r2SCAN gives La4Ru2Zn3 [C2/m] a mean Bader charge (La) of 1.00 e, a mean Bader charge (Ru) of -1.16 e and a mean Bader charge (Zn) of -0.56 e.
r2SCAN gives PdTaTi3 [No. 12] a mean Bader charge (Ti) of 0.70 e, a mean Bader charge (Ta) of -0.51 e and a mean Bader charge (Pd) of -1.58 e.